[r2SCAN meta-GGA] Co2 Ge2 Ru4 Si1 in Amm2: ρ = 9.713 g/cc, ⟨dNN⟩ = 2.464 Å, length of lattice vector a = 2.889 Å, unit-cell parameter b = 11.97 Å, lattice parameter c = 6.878 Å, average distance from Ru to its 12 nearest neighbors = 2.697 Å
[HSE06 hybrid DFT] Ag2 Se1 Si1 Te2 in Cmc2_1: ρ = 5.600 g/cc, ⟨dNN⟩ = 2.512 Å, length of lattice vector a = 13.20 Å, unit-cell parameter b = 7.549 Å, lattice parameter c = 6.878 Å, average distance from Si to its 4 nearest neighbors = 2.431 Å
[r2SCAN meta-GGA] Al4 Ge1 Ru6 Si1 in C2/m: ρ = 8.615 g/cc, ⟨dNN⟩ = 2.540 Å, length of lattice vector a = 8.409 Å, unit-cell parameter b = 5.940 Å, lattice parameter c = 6.634 Å, β (conventional cell) = 108.5 deg
[r2SCAN meta-GGA] C1 Ga1 Ti1 Zr2 in Cmcm: ρ = 6.215 g/cc, ⟨dNN⟩ = 2.340 Å, length of lattice vector a = 3.338 Å, unit-cell parameter b = 11.66 Å, lattice parameter c = 8.571 Å, average distance from Ti to its 2 nearest neighbors = 2.217 Å
[r2SCAN meta-GGA] Cu2 O4 Y1 in I4_1/a: ρ = 6.113 g/cc, ⟨dNN⟩ = 1.949 Å, length of lattice vector a = 5.638 Å, lattice parameter c = 9.571 Å, average distance from Y to its 8 nearest neighbors = 2.375 Å
[r2SCAN meta-GGA] Ga1 Ru4 Si1 V2 in P4_2/mmc: ρ = 9.564 g/cc, ⟨dNN⟩ = 2.566 Å, length of lattice vector a = 5.952 Å, lattice parameter c = 5.920 Å, average distance from Ga to its 8 nearest neighbors = 2.587 Å, average distance from Si to its 8 nearest neighbors = 2.573 Å
[r2SCAN meta-GGA] Ti6In6PN2 in C2/m: ρ = 6.458 g/cc, ⟨dNN⟩ = 2.420 Å, length of lattice vector a = 5.604 Å, unit-cell parameter b = 9.705 Å, lattice parameter c = 9.962 Å, β (conventional cell) = 100.8 deg
[DFT (PBEsol)] CoPd4Pt4 in Cm: ρ = 16.25 g/cc, ⟨dNN⟩ = 2.682 Å, length of lattice vector a = 11.59 Å, unit-cell parameter b = 3.850 Å, lattice parameter c = 8.194 Å, β (conventional cell) = 135.0 deg
[r2SCAN meta-GGA] Ta12IrRh3 in Fm-3: ρ = 16.30 g/cc, ⟨dNN⟩ = 2.647 Å, length of lattice vector a = 10.29 Å, average distance from Ir to its 12 nearest neighbors = 2.872 Å, average distance from Rh to its 12 nearest neighbors = 2.877 Å
[r2SCAN+D3(BJ)] Ag2 As1 Au2 O8 P3 in Pm: ρ = 6.218 g/cc, ⟨dNN⟩ = 1.731 Å, length of lattice vector a = 5.334 Å, unit-cell parameter b = 2.772 Å, lattice parameter c = 16.49 Å, β (conventional cell) = 97.34 deg
[r2SCAN meta-GGA] As3 Mn7 P1 in Amm2: ρ = 6.824 g/cc, ⟨dNN⟩ = 2.409 Å, length of lattice vector a = 3.459 Å, unit-cell parameter b = 7.131 Å, lattice parameter c = 12.63 Å, average distance from P to its 8 nearest neighbors = 2.477 Å
[HSE06 hybrid DFT] Ca1 Mg1 Se2 in Amm2: ρ = 3.272 g/cc, ⟨dNN⟩ = 2.658 Å, length of lattice vector a = 5.778 Å, unit-cell parameter b = 14.33 Å, lattice parameter c = 8.175 Å, average distance from Mg to its 4 nearest neighbors = 2.691 Å
[HSE06 hybrid DFT] Lu2 Po6 Rb3 Sc1 in C2/m: ρ = 6.869 g/cc, ⟨dNN⟩ = 3.233 Å, length of lattice vector a = 7.822 Å, unit-cell parameter b = 13.55 Å, lattice parameter c = 9.075 Å, β (conventional cell) = 106.7 deg
[HSE06 hybrid DFT] Cs1 H4 Pd1 Rb1 in I-4m2: ρ = 3.297 g/cc, ⟨dNN⟩ = 2.065 Å, length of lattice vector a = 6.298 Å, lattice parameter c = 8.349 Å, average distance from Rb to its 8 nearest neighbors = 3.106 Å, average distance from Cs to its 8 nearest neighbors = 3.106 Å
[r2SCAN meta-GGA] Cd1 O1 Zn1 Zr4 in P-1: ρ = 7.167 g/cc, ⟨dNN⟩ = 2.378 Å, length of lattice vector a = 5.987 Å, unit-cell parameter b = 6.728 Å, lattice parameter c = 6.997 Å, average Zn nearest-neighbor distance = 2.607 Å
[HSE06+D3] Ga2AlInSe6 in Cm: ρ = 5.131 g/cc, ⟨dNN⟩ = 2.436 Å, length of lattice vector a = 20.13 Å, unit-cell parameter b = 3.851 Å, lattice parameter c = 6.305 Å, β (conventional cell) = 91.20 deg